{"compound": "L21 ScCo2Ge", "method": "r2SCAN", "net magnetic moment [μB per atom]": 0.00}